Computed values

According to r2SCAN, the (110) bcc K surface (14.9 Å thick layer) has a density of states within about 0.2 eV of the Fermi energy of 0.851 states/eV per atom.

According to rSCAN, Li6VBr2Cl6 (No. 225) (remark: doubtful: it includes the strain energy of another functional's geometry) has an alloy formation enthalpy from the Fm-3m parent compounds Li6VCl8 and Li6VBr8 of 11.17 meV atom⁻¹.

According to LDA, the (100) surface of IrNiSi2 (Pmn21) (5.2 Å film) (remark: doubtful: it includes the strain energy of another functional's geometry) has a specific surface energy of 2.25 J m-2.

At the rev-vdW-DF2 level, Mo substituting for V in CoVTe4 (P-6m2) (1 in 4) shows a ΔE_sub of 0.27 eV.

At the PBEsol level, ScInAlGaO6 (No. 146) shows a hole eff. mass (directional harmonic avg.) of 1.671 m₀ and an alloy formation enthalpy from the R3 parent compounds In2AlGaO6 and Sc2AlGaO6 of 6.824 meV atom⁻¹.

At the SevenNet-l3i5 (machine-learned potential) level, NbWTi2O8 (No. 71) shows a Hill-averaged shear modulus G_H of 71.65 GPa, a Hill-averaged Young's modulus of 191.7 GPa, a VRH Poisson's ratio of 0.338, a longitudinal wave speed c_L in a polycrystal of 7.003 km/s, an aggregate shear-wave velocity V_S of 3.465 km/s and a Debye temperature from elastic wave velocities of 511.5 K.

At the LDA level, ScLa2FeO6 (No. 148) (remark: not the ground state) shows a magnetization M of 0.50 μB per atom.

According to r2SCAN+D3(BJ), a neutral Bi vacancy (site 1 of 3) in Bi3SbTe6 (Cm) (30-atom cell, from the pure elements) has a ΔE_f of 2.65 eV.

According to r2SCAN+D4, the (11-20) ordered InP0.6Sb0.4 surface (No. 160) (6.5 Å thick layer) has an electron affinity χ of 4.42 eV.

According to RPBE, a film with its surfaces parallel to the (001) planes of HfO2 (approx. thickness 8 Å, Zr instead of the outermost Hf) has an electron affinity χ of 1.87 eV.

At the LDA level, cubic Rb3Bi (Fm-3m) shows a cell volume per atom of 41.2 Å³ per atom.

At the r2SCAN+rVV10 level, a neutral oxygen vacancy in antiperovskite Ca3SnO (No. 221) (supercell size: 35 atoms) shows a theoretical energy gap between occupied and unoccupied states of 0.158 eV.

According to PBEsol, MgSiAs2 (P3m1) has a bulk modulus B_0 of 54 GPa.

According to PBEsol, Ta5Sb3As (No. 8) has a density of states within about 0.4 eV of the Fermi energy of 0.379 states/eV per atom and an alloy formation enthalpy from the I4/m parent compounds Ta5As4 and Ta5Sb4 of 2.267 meV atom⁻¹.

According to PBE, the (001) LaB12 surface (No. 225) (7.6 Å thick layer) has a work function of 4.62 eV.

At the PBE level, ordered Ba0.5Ca0.5PbTi2O6 (No. 38) shows a static dielectric constant of 28.7.

According to PBE, the (010) surface plane of alumotantite (AlTaO4) (11.3 Å thick layer) has a theoretical energy gap of 3.37 eV.

At the SCAN level, neutral interstitial oxygen in Al3PAsSb (No. 8) (36-atom simulation cell, with respect to the elemental phases) (remark: doubtful: it includes the strain energy of another functional's geometry) shows a ΔE_f of -2.56 eV.

According to WC, the (001) surface plane of keatite (SiO2) (9.1 Å thick layer) (remark: doubtful: it includes the strain energy of another functional's geometry) has a specific surface energy of 1.95 J m-2. As measured, SiO2 (amorphous) has a mean surface energy of 0.259 J/m² (296 K, surface enthalpy, dried precipitated silica gel, heat of solution calorimetry).

At the r2SCAN+rVV10 level, 6R-TaS2 shows a density of states within about 0.4 eV of the Fermi energy of 0.496 states/eV per atom.

According to PBE+D3(BJ), the (001) GeO2 surface (No. 141) (6.8 Å thick layer) (remark: doubtful: it includes the strain energy of another functional's geometry) has a specific surface energy of 1.92 J m-2.

According to PBE, the (10-11) ilmenite-type LiNbO3 surface (No. 148) (13.0 Å thick layer) has a specific surface energy of 0.62 J m-2.

At the PET-OMat-S+D3(BJ) (machine-learned potential) level, a neutral Mg vacancy in MgCd2SeTe2 (P3m1) (24-atom cell, from the pure elements) shows a ΔE_f of 3.84 eV.

According to PBE+D3(BJ), a sheet of Ta2PdS6 (C2/m) (1 layer) has a work function of 5.55 eV.

According to PBEsol+D4+SOC, Bi substituting for Se in Ga4Te3Se (P3m1) (1 in 4) (remark: doubtful: it includes the strain energy of another functional's geometry) has a ΔE_sub of 1.42 eV.

At the HSE06 level, a sheet of BiSbSeTe2 (C2/m) (2 layers) shows a theoretical E_g^dir of 0.845 eV.

At the LDA level, InAlGa2As3Sb (Cm) (remark: doubtful: it includes the strain energy of another functional's geometry) shows an E_form of -0.26 eV atom⁻¹.

At the PBE level, the (001) monoclinic Ag2CO3 surface (9.8 Å thick layer) (remark: doubtful: it includes the strain energy of another functional's geometry) shows a specific surface energy of 0.31 J m-2.

According to PBEsol, ordered Cd0.5Zn0.5O (No. 160) has a cell volume per atom of 13.8 Å³ per atom.

At the PBE level, the (001) CrB-type NiB surface (5.9 Å thick layer) shows a work function of 5.11 eV.

At the PBE level, B31 NiSi shows an E_form of -0.50 eV atom⁻¹. In experiments on it, the formation enthalpy is -89.6 kJ/mol, or -0.464 eV/atom (298 K).

According to PBEsol, the (001) surface of rutile VO2 (P42/mnm) (4.2 Å film) has a theoretical energy gap of 0.00 eV. Experiment gives bulk VO2 (phase not stated) an optical gap of 0.6 eV (semiconducting low-temperature phase, approximate, gradual absorption edge, optical absorption).